First-principles data

non-crystalline SiCN hydrogenated to 39 at.% H (cell formula Si36N22C28H54), reaction Si-H + CH3OH → Si-OCH3 + H2 of one molecule with one Si-H bond, at one 1.49 Å bond picked for a low transition state, with the attacked Si bonded to 1 H, 2 N and 1 C, and the leaving H to 1 Si, with the molecule beside it, before it reacts | r2SCAN+rVV10 (remark: the glass is a bond-switching model) | Bader charge of the attacked Si 2.89 e | Bader charge of the leaving H -0.69 e | Bader charge of the molecule's O -1.18 e | Bader charge of the transferred H 0.60 e
OSG (SiCOH) with two methyl groups per three Si atoms (modeled as Si27C18O45H54), reaction Si-CH3 + HF → Si-F + CH4 of one molecule with one Si-CH3 bond, once the molecule has reacted with one 1.84 Å bond taken as typical, where the attacked silicon was bonded to 3 O and 1 C and the departing carbon to 3 H and 1 Si, making angles of 110°, 111° and 111° with the bond | r2SCAN+rVV10 (remark: the glass is a bond-switching model) | Bader charge of the attacked Si 3.27 e | Bader charge of the molecule's F -0.85 e